First-principles data

alpha-quartz silicon dioxide (P3_221), Cu substitutional on Si, charge -1, spin 1, about C2 symmetry, nucleus: Si with 4 O at 1.59 to 1.63 Å, 3.11 Å from the atom with the most spin, mean of 2 alike; DD-PBE0 on HSE06 geometries; net unpaired spin inside the atomic Voronoi polyhedron 0.007 electrons
baddeleyite (zirconium oxide), N substitutional on O adjacent to a vacant O site, charge 0, spin 1/2, on the O site with 4 Zr at a mean 2.21 Å and the O site with 3 Zr at a mean 2.09 Å, about C1 symmetry, nucleus: Zr with 7 O at 2.06 to 2.28 Å, 3.39 Å from the atom with the most spin; HSE06 hybrid DFT; net unpaired spin inside the atomic Voronoi polyhedron 0.006 electrons; Ns↑ − Ns↓ in the atom's PAW sphere 0.002 electrons; d-projected spin magnetization within the atom's PAW sphere 0.005 electrons